Computed values

crystal; method; remark; log10 of the desorption rate constant in s⁻¹ (200 °C); log10 of the desorption rate constant in s⁻¹ (300 °C); log10 of the desorption rate constant in s⁻¹ (400 °C)
MoO2Br_ads on molybdenum (321); detailed balance with unit sticking on rev-vdW-DF2; "this method missed its lab check on binding energies; some starts fell apart, so it may be short-lived"; -53.3; -40.7; -31.9
CH2CHCHCH2_ads on rhodium (111); detailed balance with unit sticking on rev-vdW-DF2; this method missed its lab check on binding energies; -6.1; -1.9; 1.0